Calculated properties

Pd<sub>8</sub>In<sub>2</sub>As [P4/mmm, tetragonal] by r2SCAN meta-GGA => shear modulus μ 54.4 GPa, E-modulus 147 GPa, transverse contraction ratio 0.35, theoretical density 10.8 g/cm³, bulk modulus B 161 GPa, Ranganathan–Ostoja-Starzewski anisotropy index 0.53
Ti<sub>3</sub>Ni<sub>2</sub>Ga<sub>3</sub> [P-62m, hexagonal] by r2SCAN meta-GGA => shear modulus μ 72.9 GPa, E-modulus 187 GPa, transverse contraction ratio 0.28, theoretical density 6.78 g/cm³, bulk modulus B 144 GPa, Ranganathan–Ostoja-Starzewski anisotropy index 0.44
CaPt<sub>2</sub>O<sub>4</sub> [P4<sub>2</sub>/mmc, tetragonal] by r2SCAN meta-GGA => shear modulus μ 45.0 GPa, E-modulus 116 GPa, transverse contraction ratio 0.29, theoretical density 8.89 g/cm³, bulk modulus B 82.9 GPa, Ranganathan–Ostoja-Starzewski anisotropy index 1.7
Ag<sub>2</sub>FeSnSe<sub>4</sub> [Pmn2<sub>1</sub>, orthorhombic] by r²SCAN+rVV10 => shear modulus μ 12.8 GPa, E-modulus 35.7 GPa, transverse contraction ratio 0.39, theoretical density 5.67 g/cm³, bulk modulus B 53.0 GPa, Ranganathan–Ostoja-Starzewski anisotropy index 0.61
Tl<sub>9</sub>CeTe<sub>6</sub> [I4/m, tetragonal] by r²SCAN+rVV10 => shear modulus μ 15.5 GPa, E-modulus 39.8 GPa, transverse contraction ratio 0.28, theoretical density 8.66 g/cm³, bulk modulus B 30.5 GPa, Ranganathan–Ostoja-Starzewski anisotropy index 0.00
YAu<sub>2</sub>In<sub>2</sub> [Pmmn, orthorhombic] by r2SCAN meta-GGA => shear modulus μ 25.6 GPa, E-modulus 69.4 GPa, transverse contraction ratio 0.36, theoretical density 10.2 g/cm³, bulk modulus B 81.4 GPa, Ranganathan–Ostoja-Starzewski anisotropy index 0.17
Ba<sub>2</sub>SrInO [P4/mmm, tetragonal] by r²SCAN+rVV10 => shear modulus μ 22.3 GPa, E-modulus 56.0 GPa, transverse contraction ratio 0.26, theoretical density 5.26 g/cm³, bulk modulus B 38.3 GPa, Ranganathan–Ostoja-Starzewski anisotropy index 0.10
Hf2NbSn [P4/mmm] by r2SCAN meta-GGA => shear modulus μ 59.5 GPa, E-modulus 155 GPa, transverse contraction ratio 0.31, theoretical density 11.6 g/cm³, bulk modulus B 133 GPa, Ranganathan–Ostoja-Starzewski anisotropy index 0.95
Ti<sub>3</sub>Ge [I4/mmm, tetragonal] by r2SCAN meta-GGA => shear modulus μ 67.2 GPa, E-modulus 170 GPa, transverse contraction ratio 0.26, theoretical density 5.55 g/cm³, bulk modulus B 120 GPa, Ranganathan–Ostoja-Starzewski anisotropy index 1.8
Ca2Pt3ZnAl4 [P-4m2] by r2SCAN meta-GGA => shear modulus μ 26.5 GPa, E-modulus 73.1 GPa, transverse contraction ratio 0.38, theoretical density 7.43 g/cm³, bulk modulus B 99.7 GPa, Ranganathan–Ostoja-Starzewski anisotropy index 0.31
Ca<sub>2</sub>Pt<sub>3</sub>Si<sub>5</sub> [Ibam, orthorhombic] by r2SCAN meta-GGA => shear modulus μ 51.6 GPa, E-modulus 137 GPa, transverse contraction ratio 0.33, theoretical density 7.78 g/cm³, bulk modulus B 131 GPa, Ranganathan–Ostoja-Starzewski anisotropy index 0.51
Zr<sub>4</sub>ZnGa<sub>3</sub> [Pmm2, orthorhombic] by r2SCAN meta-GGA => shear modulus μ 69.3 GPa, E-modulus 174 GPa, transverse contraction ratio 0.26, theoretical density 6.91 g/cm³, bulk modulus B 119 GPa, Ranganathan–Ostoja-Starzewski anisotropy index 1.4
Zr4CuAl [I422] by r2SCAN meta-GGA => shear modulus μ 30.6 GPa, E-modulus 84.0 GPa, transverse contraction ratio 0.37, theoretical density 6.32 g/cm³, bulk modulus B 109 GPa, Ranganathan–Ostoja-Starzewski anisotropy index 2.2
Cs3MnCl5 [I4/mcm] by r²SCAN+U+rVV10 => shear modulus μ 9.1 GPa, E-modulus 22.9 GPa, transverse contraction ratio 0.26, theoretical density 3.44 g/cm³, bulk modulus B 16.0 GPa, Ranganathan–Ostoja-Starzewski anisotropy index 0.64; vs measured: density = 3.35 g/cm³ (Cs3CoCl5 type, directly measured)
Zr<sub>4</sub>Ru [I4/m, tetragonal] by r2SCAN meta-GGA => shear modulus μ 48.5 GPa, E-modulus 127 GPa, transverse contraction ratio 0.31, theoretical density 7.47 g/cm³, bulk modulus B 113 GPa, Ranganathan–Ostoja-Starzewski anisotropy index 0.35
La2Y4Ge3O2 [I4/mmm] by r2SCAN meta-GGA => shear modulus μ 49.4 GPa, E-modulus 124 GPa, transverse contraction ratio 0.25, theoretical density 5.72 g/cm³, bulk modulus B 81.8 GPa, Ranganathan–Ostoja-Starzewski anisotropy index 0.41